ScNiRhSi₂ [I-4m2] by GGA-PBEsol => lowest optical phonon at the zone centre (negative if imaginary) 165.8 cm⁻¹
ZrFeNiSi₂ [I-4m2] by GGA-PBEsol => lowest optical phonon at the zone centre (negative if imaginary) 168.0 cm⁻¹
GeSi5C5Sn [P3m1], +1.6% biaxial strain in the (0001) plane by GFN1-xTB (tight binding) => lowest optical phonon at the zone centre (negative if imaginary) 68.24 cm⁻¹
MoCoP [P-62m] by MACE-MPA-0 (machine-learned potential) => lowest optical phonon at the zone centre (negative if imaginary) 114.0 cm⁻¹
Na₂InBi [Cmcm] by r²SCAN => lowest optical phonon at the zone centre (negative if imaginary) -32.35 cm⁻¹
AlSiO3 [P-31m] by GGA-PBEsol => lowest optical phonon at the zone centre (negative if imaginary) 265.1 cm⁻¹, mean electronic relative permittivity 3.154, mean lattice thermal conductivity at 300 K 54.58 W/(m K), lattice thermal conductivity across the c axis at 300 K 61.44 W/(m K), lattice thermal conductivity along the c axis at 300 K 40.86 W/(m K), mean lattice thermal conductivity at 300 K with a single isotope of each element 54.87 W/(m K)
FePdPt₂ [P4/mmm], under uniaxial strain of -0.75% in the [110] direction by PET-OMat-S (machine-learned potential) => lowest optical phonon at the zone centre (negative if imaginary) 100.3 cm⁻¹
vanadium monoselenide [P6₃/mmc], under uniaxial strain of +2% in the [0001] direction by GGA-PBEsol (remark: not the ground state) => lowest optical phonon at the zone centre (negative if imaginary) 146.2 cm⁻¹
Ti2VAg [P42/mmc] by HSE => lowest optical phonon at the zone centre (negative if imaginary) 83.48 cm⁻¹
AgSc₂In [P4/mmm], with the lattice vectors of MgSc₂In by GGA-PBEsol => lowest optical phonon at the zone centre (negative if imaginary) 72.97 cm⁻¹
CaAg₂Sn₃ [P6/mmm] by BLYP => lowest optical phonon at the zone centre (negative if imaginary) -38.59 cm⁻¹
AgLaO₂ [P6₃/mmc] by GGA-PBEsol => lowest optical phonon at the zone centre (negative if imaginary) -52.12 cm⁻¹, mean electronic relative permittivity 5.952, long-wavelength refractive index (mean over directions) 2.440, birefringence (extraordinary less ordinary index) -0.120
Pt₄Zn [I4/m] by r²SCAN => lowest optical phonon at the zone centre (negative if imaginary) 87.55 cm⁻¹
Ag₂HPS₄ [P1] by GGA-PBEsol => lowest optical phonon at the zone centre (negative if imaginary) 29.84 cm⁻¹, mean electronic relative permittivity 7.125, long-wavelength refractive index (mean over directions) 2.669
BaPtInSn₂ [Imm2], +0.8% isotropic strain within the (001) plane by GGA-PBEsol => lowest optical phonon at the zone centre (negative if imaginary) 47.45 cm⁻¹
TiVZn₄ [F-43m] by MACE-MPA-0 (machine-learned potential) (remark: not the ground state) => lowest optical phonon at the zone centre (negative if imaginary) 78.20 cm⁻¹
ScBiSbInO6 [R3] by r²SCAN => lowest optical phonon at the zone centre (negative if imaginary) 61.12 cm⁻¹, mean electronic relative permittivity 4.590, long-wavelength refractive index (mean over directions) 2.143, birefringence (extraordinary less ordinary index) -0.087
NbIrZn [P-6m2] by HISS => lowest optical phonon at the zone centre (negative if imaginary) 43.83 cm⁻¹
CaLaIr [P3m1], with the lattice vectors of SrLaIr by PET-MAD-S 1.6 (machine-learned potential) => lowest optical phonon at the zone centre (negative if imaginary) 82.88 cm⁻¹
Ga₈TeSe₇ [P3m1], under uniaxial strain of -0.75% in the [11-20] direction by PET-MAD-S 1.6+D3(BJ) (machine-learned potential) => lowest optical phonon at the zone centre (negative if imaginary) 11.96 cm⁻¹
dehydroxylated pyrophyllite (Al₂Si₄O₁₁) [P-1], uniaxial ε_[010] = +1.5%, ε⊥ = 0 by HSE06+D3(BJ) => lowest optical phonon at the zone centre (negative if imaginary) 92.87 cm⁻¹
P2Te2S [R-3m] by HSE06+D3(BJ) => lowest optical phonon at the zone centre (negative if imaginary) -30.49 cm⁻¹
HfSn₂S₄Se₂ [Cm], -1.2% isotropic strain within the (001) plane by r²SCAN+D3(BJ) => lowest optical phonon at the zone centre (negative if imaginary) 43.08 cm⁻¹
CsCl-type iron monosilicide, +1% isotropic strain within the (001) plane by LDA => lowest optical phonon at the zone centre (negative if imaginary) 320.0 cm⁻¹